Simulation summary

When the (40-1) face of Zr2Cu [C2/m, no. 12] is calculated with r2SCAN, the vacuum work function is 3.71 eV.
We ran r2SCAN on the (-121) face of CePd7Au4 [P-1, no. 2] and found that its vacuum work function is 4.51 eV.
We ran r2SCAN on the (21-31) surface of Zr2Ti3Os [R-3m] and found that its vacuum work function is 3.34 eV.
When the (111) face of Ge is calculated with LDA, the vacuum work function is 4.85 eV. Experiment gives it a work function of 4.8 eV (single crystal, (111) face, photoelectric).
When the (110) face of fluorite-type PtSn2 is calculated with r2SCAN, the vacuum work function is 4.52 eV.
We ran r2SCAN on the (211) surface of VRh3 [Pm-3m] and found that its vacuum work function is 4.56 eV.
When the (110) surface of RuBe3 [I4/mmm] is calculated with r2SCAN, the vacuum work function is 4.98 eV.
When the (11-20) surface of MnCo3Ge2 [P-3m1] is calculated with r2SCAN, the vacuum work function is 4.50 eV.
When the (100) face of Nb5Te4 [I4/m, no. 87] is calculated with r²SCAN+rVV10, the vacuum work function is 4.03 eV.
When the (210) face of NdIr2Zn9 [I4_1/amd, no. 141] is calculated with r2SCAN, the vacuum work function is 4.12 eV.
We ran LDA on the (101) face of ScNbP [Pnma, no. 62] and found that its vacuum work function is 3.78 eV.
When the (01-18) face of Hf3ZrN4 [R-3m, no. 166] is calculated with r2SCAN, the vacuum work function is 2.14 eV.
When the (101) surface of ZrPdSi [Pnma] is calculated with r2SCAN, the vacuum work function is 3.66 eV.
We ran r2SCAN on the (11-21) face of ScIr3B2 [P6/mmm, no. 191] and found that its vacuum work function is 4.95 eV.
We ran r2SCAN on the (110) face of Ti4MnBi2 [I4/mcm, no. 140] (no spin) and found that its vacuum work function is 4.80 eV.
We ran RPBE on the (131) face of NiCuAl [Cmcm, no. 63] (no spin) and found that its vacuum work function is 4.67 eV.
We ran r2SCAN on the (103) surface of PbZr2O2 [I4/mmm] and found that its vacuum work function is 3.81 eV.
When the (101) face of LaCuSb2 [P4/nmm, no. 129] is calculated with r²SCAN+rVV10, the vacuum work function is 4.35 eV.
When the (111) face of CoNiGa2 [Fm-3m, no. 225] is calculated with r2SCAN, the vacuum work function is 4.64 eV.
When the (131) face of Sc5ZrN6 [C2/m, no. 12] is calculated with r2SCAN, the vacuum work function is 2.42 eV.
We ran r2SCAN on the (170) face of La3Cu2Si3 [Cmcm, no. 63] and found that its vacuum work function is 2.92 eV.
When the (100) face of BaCuSb2 [P4/nmm, no. 129] is calculated with r²SCAN+rVV10, the vacuum work function is 3.74 eV.
We ran r2SCAN on the (114) face of HfGa2 [I4_1/amd, no. 141] and found that its vacuum work function is 4.29 eV.
When the (100) face of Sc3Ag4Al4 [Immm, no. 71] is calculated with r2SCAN, the vacuum work function is 3.55 eV.